- MoRh6Ga [P4/mmm]: r²SCAN ω_p 4.76 eV, r.m.s. Fermi speed 4.19 ×10⁵ m/s, electrical resistivity times electron MFP 10.0 ×10⁻¹⁶ Ω m², smallest intraband plasma frequency 3.82 eV, largest principal plasma frequency 5.17 eV, electrical resistivity times electron mean free path (ρ·λ) for transport along the best axis 8.44 ×10⁻¹⁶ Ω m²
- Ni9Zn2Sb [P4/mmm]: r²SCAN ω_p 2.75 eV, r.m.s. Fermi speed 2.42 ×10⁵ m/s, electrical resistivity times electron MFP 18.0 ×10⁻¹⁶ Ω m², smallest intraband plasma frequency 1.98 eV, largest principal plasma frequency 3.06 eV, electrical resistivity times electron mean free path (ρ·λ) for transport along the best axis 14.6 ×10⁻¹⁶ Ω m²
- Mg2MnRuAs2 [Ibam]: r²SCAN ω_p 1.57 eV, r.m.s. Fermi speed 2.26 ×10⁵ m/s, electrical resistivity times electron MFP 49.4 ×10⁻¹⁶ Ω m², smallest intraband plasma frequency 1.01 eV, largest principal plasma frequency 1.84 eV, electrical resistivity times electron mean free path (ρ·λ) for transport along the best axis 32.1 ×10⁻¹⁶ Ω m²
- BiSc6Te5 [C2/m]: r²SCAN+rVV10 ω_p 4.01 eV, r.m.s. Fermi speed 4.87 ×10⁵ m/s, electrical resistivity times electron MFP 15.8 ×10⁻¹⁶ Ω m², smallest intraband plasma frequency 3.66 eV, largest principal plasma frequency 4.22 eV, electrical resistivity times electron mean free path (ρ·λ) for transport along the best axis 14.6 ×10⁻¹⁶ Ω m²
- Cu3Ag [C2/c]: r²SCAN ω_p 8.37 eV, r.m.s. Fermi speed 11.2 ×10⁵ m/s, electrical resistivity times electron MFP 8.09 ×10⁻¹⁶ Ω m², smallest intraband plasma frequency 8.12 eV, largest principal plasma frequency 8.77 eV, electrical resistivity times electron mean free path (ρ·λ) for transport along the best axis 7.31 ×10⁻¹⁶ Ω m²
- YbPdTl [P-62m]: r²SCAN ω_p 3.22 eV, r.m.s. Fermi speed 3.23 ×10⁵ m/s, electrical resistivity times electron MFP 17.7 ×10⁻¹⁶ Ω m², smallest intraband plasma frequency 3.19 eV, largest principal plasma frequency 3.24 eV, electrical resistivity times electron mean free path (ρ·λ) for transport along the best axis 16.7 ×10⁻¹⁶ Ω m²
- Pt5Zn [C2/m]: r²SCAN ω_p 5.82 eV, r.m.s. Fermi speed 4.59 ×10⁵ m/s, electrical resistivity times electron MFP 7.82 ×10⁻¹⁶ Ω m², smallest intraband plasma frequency 4.25 eV, largest principal plasma frequency 7.07 eV, electrical resistivity times electron mean free path (ρ·λ) for transport along the best axis 5.42 ×10⁻¹⁶ Ω m²
- Cu15Si4 [I-43d]: r²SCAN ω_p 4.16 eV, r.m.s. Fermi speed 6.25 ×10⁵ m/s, electrical resistivity times electron MFP 19.0 ×10⁻¹⁶ Ω m²
- Co3Se8 [R-3]: r²SCAN ω_p 1.48 eV, r.m.s. Fermi speed 3.30 ×10⁵ m/s, electrical resistivity times electron MFP 78.6 ×10⁻¹⁶ Ω m², smallest intraband plasma frequency 1.14 eV, largest principal plasma frequency 1.63 eV, electrical resistivity times electron mean free path (ρ·λ) for transport along the best axis 65.6 ×10⁻¹⁶ Ω m²
- MnIrTe4 [P2/m]: r²SCAN+rVV10 ω_p 2.64 eV, r.m.s. Fermi speed 4.32 ×10⁵ m/s, electrical resistivity times electron MFP 32.9 ×10⁻¹⁶ Ω m², smallest intraband plasma frequency 1.98 eV, largest principal plasma frequency 2.97 eV, electrical resistivity times electron mean free path (ρ·λ) for transport along the best axis 25.5 ×10⁻¹⁶ Ω m²
- LaNiPdSn2 [P4/nmm]: r²SCAN ω_p 4.46 eV, r.m.s. Fermi speed 5.45 ×10⁵ m/s, electrical resistivity times electron MFP 14.0 ×10⁻¹⁶ Ω m², smallest intraband plasma frequency 3.82 eV, largest principal plasma frequency 4.75 eV, electrical resistivity times electron mean free path (ρ·λ) for transport along the best axis 12.4 ×10⁻¹⁶ Ω m²
- Li4Zn2F9 [P-3c1]: r²SCAN ω_p 0.70 eV, r.m.s. Fermi speed 0.55 ×10⁵ m/s, electrical resistivity times electron MFP 59.9 ×10⁻¹⁶ Ω m², smallest intraband plasma frequency 0.64 eV, largest principal plasma frequency 0.81 eV, electrical resistivity times electron mean free path (ρ·λ) for transport along the best axis 45.5 ×10⁻¹⁶ Ω m²